Simulation summary

monoclinic hafnia in P21/c, carbon-lanthanum pair (CO–LaHf), charge -2, spin 1/2, on the O site with 4 Hf at a mean 2.20 Å, about C1 symmetry, nucleus: O with 3 Hf at 2.04 to 2.17 Å, 2.85 Å from the atom with the most spin by r²SCAN on HSE06 geometries -> quadrupolar coupling constant χ of oxygen-17 -0.69 MHz, net unpaired spin inside the atomic Voronoi polyhedron 0.033 electrons
alpha-Al2O3 in R-3c, C on Al's site next to Hf on Al's site, charge +1, spin 1/2, about C3 symmetry, nucleus: O with 2 Al at 1.77 to 1.80 Å and 1 Hf at 1.99 Å, 2.65 Å from the atom with the most spin, mean of 3 alike by r²SCAN on HSE06 geometries (remark: this charge is never the stable one) -> quadrupolar coupling constant χ of oxygen-17 -2.86 MHz, net unpaired spin inside the atomic Voronoi polyhedron 0.020 electrons
ordered Hf0.5Zr0.5O2 in Pc, strontium-tungsten pair (SrHf–WHf), polar orthorhombic phase, Hf and Zr in alternate (001) planes, charge +1, spin 1/2, about C1 symmetry, nucleus: O with 1 O at 2.08 Å, 2 Zr at 2.20 to 2.33 Å and 2 Hf at 2.21 to 2.24 Å, 2.08 Å from the atom with the most spin by r²SCAN on HSE06 geometries (remark: this charge is never the stable one) -> quadrupolar coupling constant χ of oxygen-17 -5.23 MHz, net unpaired spin inside the atomic Voronoi polyhedron 0.352 electrons
tetragonal hafnium orthosilicate in I41/amd, nitrogen-phosphorus pair (NO–PSi), charge +1, spin 1/2, about Cs symmetry, nucleus: O with 1 Si at 1.63 Å and 2 Hf at 2.11 to 2.31 Å, 2.8 Å from the atom with the most spin, mean of 2 alike by DD-PBE0 on HSE06 geometries (remark: the sign means little, as η is near 1) -> quadrupolar coupling constant χ of oxygen-17 -2.82 MHz
monoclinic zirconium dioxide, rhodium-for-zirconium substitution (RhZr), charge +2, spin 3/2, about C1 symmetry, nucleus: O with 1 Rh at 1.91 Å and 2 Zr at 2.11 to 2.19 Å, 1.91 Å from the atom with the most spin, mean of 2 alike by r²SCAN on HSE06 geometries (remark: a lower, rearranged state exists) -> quadrupolar coupling constant χ of oxygen-17 -5.97 MHz, net unpaired spin inside the atomic Voronoi polyhedron 0.120 electrons